First-principles data

Crystal & Symmetry & System & Functional & Remark & Result \\
\hline
A15 V3Al & - & - & HISS & - & DOS within ~0.4 eV of EF 1.063 states/eV per atom \\
Hf2TiTe6 & R-3 & neutral tellurium antisite on the titanium site, 36 atoms per supercell, pure elements as reference & rVV10 & - & E_f 2.7 eV \\
InGa3P2Sb2 & C2 & - & HSE & doubtful: it includes the strain energy of another functional's geometry & formation energy per atom -0.3 eV/atom \\
Hf3ZrCN3 & Pm-3m & - & MS-B86bl & - & DOS within ~0.4 eV of EF 0.278 states/eV per atom \\
ZnInAsTe & R3m & (11-20) face, film 10.7 angstroms in thickness & HSE & - & E_vac − E_VBM 5.5 eV \\
HfSeTe & Cm & - & r2SCAN+D3(BJ) & - & DOS within ~0.4 eV of EF 0.144 states/eV per atom \\
CoPdNi3 & R3m & (11-20) surface, 6.3 Å film & r²SCAN & - & DOS within ~0.2 eV of EF 1.026 states/eV per atom; DOS spin polarization near EF -67.02 %; largest on-site spin moment 2.128 μ_B \\
LaSe2 & P21/c & - & HSE & - & calculated min. direct gap 1.280 eV \\